compound; system; theory; remark; anharmonic vibrational frequency in the Morse approximation [cm-1]
amorphous Si3N4 with 4.3 NH2 and 4.3 NH per nm²; band of the N-H stretch of hydrogen-bonded NH bonded to two Si (one mode per cell) at the reacting site before the step N-H* + Hf(NMe2)4 → N-Hf(NMe2)3* + HNMe2, 1.2 nm² cell; r2SCAN+rVV10; "such values missed their lab check in r2SCAN+rVV10; one small patch, and a learned potential made the glass; rough for a hydrogen-bonded group"; 3259
alpha-cristobalite SiO2 (101) surface carrying 4.9 × 10¹⁴ single silanols/cm²; band of the O-H stretch of hydrogen-bonded OH bonded to Al and Si (one mode per cell) at the reacting site after the step O-SiMe3* + AlCl3 → O-AlCl2* + SiMe3Cl (earlier: SiMe3(NMe2) binds at O-H and loses NMe2 as HNMe2), lateral cell size 1.6 nm²; r2SCAN+rVV10; "such values missed their lab check in r2SCAN+rVV10; the product may have lower forms; rough for a hydrogen-bonded group"; 3124